## ordered Zn0.25Hg0.75S0.25Se0.25Te0.5 (Fmm2)
PBEsol results
Zn4SSeTe2–Hg4SSeTe2 mixing energy (P-4m2 endmembers as reference): 3.722 meV atom⁻¹